First-principles data

When V_Ga near the interface of pseudomorphic Al0.25Ga0.75N on GaN(0001) (3.6 Å into the GaN from interface 1, the Ga face, (0001), of GaN against Al0.25Ga0.75N, at a site bonded to 4 N) is calculated with HSE06 hybrid DFT (remark: one site in one model; this method missed its lab check), the vertical charge transition level above the GaN VBM (charge -2 → -3) is 2.91 eV, the reorganisation energy released in charge state -3 after vertical charge transition from -2 is 0.69 eV, the vertical charge transition level above the GaN VBM (charge -3 → -2) is 1.69 eV, the reorganisation energy released in charge state -2 after vertical charge transition from -3 is 0.53 eV and the 1D configuration coordinate offset ΔQ, charge states -2/-3 is 1.8 amu^½ Å.
We ran HSE06 hybrid DFT on a Ga vacancy near the interface of SiO2 on GaN(1-100) (0.6 Å into the GaN from interface 2, at a site bonded to 3 N + 1 O) (remark: one site in one model; a metastable level; a nearby site is lower; a lower state of another sort isn't counted; includes a wider rearrangement of the stack; not converged with the cell's size; this method missed its lab check; includes rebonding) and found that its vertical charge transition level above the GaN VBM (charge -2 → -1) is 1.28 eV, its reorganisation energy released in charge state -1 after vertical charge transition from -2 is 1.69 eV and its 1D configuration coordinate offset ΔQ, charge states -1/-2 is 25.8 amu^½ Å.
We ran HSE06 hybrid DFT on nitrogen vacancy near the interface of (1-100)-oriented GaN with Si3N4 (1.3 Å into the amorphous Si3N4 from interface 2, at a site bonded to 3 Si) (remark: one site in one model; one charge is only metastable; not converged with the cell's size; this method missed its lab check; includes rebonding) and found that its vertical charge transition level above the GaN VBM (charge -1 → 0) is 2.34 eV, its reorganisation energy released in charge state 0 after vertical charge transition from -1 is 1.10 eV and its 1D configuration coordinate offset ΔQ, charge states 0/-1 is 3.8 amu^½ Å.